Calculated properties

When Hg4 Pb3 S1 Te6 (space group R3m) is calculated with DFT-PBEsol (remark: doubtful: the gap is so narrow that the bands may be crossed or inverted), the computed direct gap E<sub>g</sub>,dir is 0.020 eV.
We ran DFT-r2SCAN on Ag1 Au3 Pd4 Ti4 (space group Imm2) (remark: doubtful: it includes the strain energy of another functional's geometry) and found that its E<sub>form</sub> is -0.6 eV per atom.